First-principles data

compound; system; method; remark; segregation energy from the same sort of site in bulk RuAl (negative if bound) (most stable site) [eV]
substitutional P on the Ru site at the Σ5(310)[001] symmetric tilt grain boundary of CsCl-type RuAl; GB solute coverage = 1.18 atoms nm⁻²; r²SCAN; not checked against measurements; -2.39